Calculated properties

Calculations on the neutral v_N defect in triclinic Hf4NO (P-1, No. 2) (36-atom supercell, referenced to the pure elements) with DFT-r2SCAN yield a formation enthalpy of 3.8 eV.